Crystal & Symmetry & Method & Result \\
\hline
Ni2GaAl2 & P-3m1 & r²SCAN, with independent particles & imaginary refractive index k of the film at 193 nm 2.30; index of refraction of the film at 193 nm 1.44 \\
In3Se2 & R-3m & r²SCAN+rVV10 & plasma frequency ω_p along a 3.87 eV; ω_p (E ∥ b) 3.87 eV; c-axis plasma energy ħω_p 3.60 eV; highest Drude plasma frequency along any direction 3.87 eV \\
NaCu6ScO8 & Pm-3 & r²SCAN+U & maximum local moment m_max 0.60 μB; saturation magnetisation μ_0M_s 0.00 T; ferromagnetic stabilization energy relative to the lowest competing magnetic order -71 meV per magnetic atom \\
UGeTe4 & Cmc2_1 & r²SCAN & ΔE_f -0.57 eV atom⁻¹ \\
Tm3Ni3Al & Cmcm & r²SCAN, from the optical spectrum & Drude plasma energy ħω_p 3.28 eV \\
K2AgIrCl6 & P-3m1 & r²SCAN+rVV10 & net magnetization 0.00 Bohr magnetons per atom \\
alpha-tristrontium phosphate & R-3m & HSE06, on the structure from r²SCAN & ε_∞ (HSE06) 2.88 \\
Ho3GaS6 & Cmc2_1 & r²SCAN & volume per atom 22.5 Å3/atom \\